{"compound": "Bi2Te3-type In2Te3", "system": "point defect Sb_In, 1/14 substitution", "method": "rVV10", "average DOS within approximately ±0.4 eV of the Fermi level [states/eV per atom]": 0.388}
{"compound": "Sc2IrAl", "space_group": "Fm-3m", "system": "neutral Sc vacancy, 32-atom cell", "method": "HSE03", "average DOS within approximately ±0.4 eV of the Fermi level [states/eV per atom]": 0.447}
{"compound": "CoC", "space_group": "Fm-3m", "method": "HSE06", "average DOS within approximately ±0.4 eV of the Fermi level [states/eV per atom]": 0.494}
{"compound": "Sn4As3S", "space_group": "Cmmm", "system": "point defect V_As[0] (site 2 of 2), cell size N_atoms = 32", "method": "AM05", "average DOS within approximately ±0.4 eV of the Fermi level [states/eV per atom]": 0.400}